Calculated properties

BiIn2CrS6 (P21/m) | r2SCAN+rVV10 (remark: metallic, and in good metals electrons carry most of the heat) | bulk over shear modulus: 1.58 | longitudinal sound speed: 3.39 km/s | transverse sound speed: 1.99 km/s | mean sound speed: 2.21 km/s | Debye temperature: 230 K | minimum lattice thermal conductivity: 0.50 W/(m K)
tetragonal GaMg₃ (I4/mmm) | DFT-r2SCAN | width of hyperbolic range: 0.00 eV | mean interband ε2 from 800 to 2500 nm: 47
cubic Pu₃SrCs₄O₁₂ (Im-3m) | DFT-r2SCAN | energy above hull: 34 meV/atom | cohesive energy: 5.01 eV/atom | density: 7.42 g/cm³ | formation energy with spin-orbit coupling: -2.655 eV/atom
orthorhombic PtSrSi₂ (Cmcm) | DFT-r2SCAN | unscreened plasma energy of free electrons: 4.83 eV | least unscreened plasma energy over polarisations: 2.87 eV | lowest plasmon: 15.53 eV | plasmonic quality −ε1/ε2 at 633 nm: 0.07 | sunlight absorbed by an opaque piece: 44 % | daylight through a 10 nm film: 40 %